| Crystal | Case | Theory | Remark | Result |
|---|---|---|---|---|
| regular interfacial Si-N bond at polar 4H-SiC faces covered by nitrided SiO2 | 1.6 Å into the amorphous SiO2 from interface 1, the Si face, (0001), of 4H-SiC against nitrided SiO2, total charge 0, reaction: Si-N + H2O → Si-OH + H-N | HSE06 | one path at one site in one model; may include a change elsewhere in the stack; not checked against measurements | energy of the initial state relative to the neutral site alone and H2O in the gas -0.07 eV; energy of the transition state relative to the neutral site alone and H2O in the gas 1.25 eV; energy of the final state relative to the neutral site alone and H2O in the gas 0.29 eV |
| V_O near the SiO2/Si0.75Ge0.25(001) interface, Si0.75Ge0.25 strained to Si | 0.9 Å into the Si0.75Ge0.25 from interface 1, total charge 0, reaction: Si-Si + H2O → Si-OH + H-Si | RPBE | one path at one site in one model; the bonds that change differ from those named; the reactants have a lower arrangement; not checked against measurements | energy of the initial state relative to the neutral site alone and H2O in the gas 0.57 eV |
| a regular Si-O bond near the interface of HfO2/SiO2 on Si(110) | 1.0 Å into the amorphous SiO2 from interface 1, the upper (110) face of Si against SiO2, total charge 0, reaction: among the atoms of Si-O + H2O, a step that breaks O-H and forms O-H, O-Hf and Si-O | r2SCAN | one path at one site in one model; may include a change elsewhere in the stack; not checked against measurements | energy of the initial state relative to the neutral site alone and H2O in the gas 0.20 eV; energy of the final state relative to the neutral site alone and H2O in the gas 0.54 eV |
| V_O defect in the interface region of GeO2 on Ge(001) | 2.1 Å into the amorphous GeO2 from interface 1, total charge 0, reaction: Ge-Ge + H2O → Ge-OH + H-Ge | r2SCAN | one path at one site in one model; not checked against measurements | energy of the initial state relative to the neutral site alone and H2O in the gas -0.05 eV; energy of the final state relative to the neutral site alone and H2O in the gas 0.75 eV |
| regular Ga-O bond near the interface of amorphous SiO2 on β-Ga2O3(-201) | 0.0 Å into the β-Ga2O3 from interface 1, total charge 0, reaction: Ga-O + H2O → Ga-OH + H-O | r2SCAN+rVV10 | one path at one site in one model; the bonds that change differ from those named; not checked against measurements | energy of the initial state relative to the neutral site alone and H2O in the gas -0.61 eV; energy of the transition state relative to the neutral site alone and H2O in the gas -0.20 eV; energy of the final state relative to the neutral site alone and H2O in the gas -1.01 eV |
| V_O defect in the interface region of SiO2 on Ge(001) | 0.5 Å into the amorphous SiO2 from interface 1, total charge 0, reaction: Si-Ge + H2O → Si-OH + H-Ge | HSE06 | one path at one site in one model; may include a change elsewhere in the stack; not checked against measurements | energy of the initial state relative to the neutral site alone and H2O in the gas -0.19 eV; energy of the final state relative to the neutral site alone and H2O in the gas -0.48 eV |
| a regular Al-O bond near the interface of Al2O3 on 4H-SiC(0001) | 1.3 Å into the amorphous Al2O3 from interface 1, the Si face, (0001), of 4H-SiC against Al2O3, total charge 0, reaction: Al-O + H2O → Al-OH + H-O | r2SCAN | one path at one site in one model; an end point may not be fully relaxed; not checked against measurements | energy of the initial state relative to the neutral site alone and H2O in the gas -0.40 eV; energy of the final state relative to the neutral site alone and H2O in the gas 0.61 eV |
| an O vacancy near the interface of amorphous HfO2 on amorphous SiO2 (model 2) | 1.2 Å into the amorphous SiO2 from interface 1, total charge 0, reaction: Si-Si + H2O → Si-OH + H-Si | r2SCAN | one path at one site in one model; not checked against measurements | energy of the initial state relative to the neutral site alone and H2O in the gas -0.34 eV; energy of the transition state relative to the neutral site alone and H2O in the gas 1.67 eV; energy of the final state relative to the neutral site alone and H2O in the gas -0.61 eV |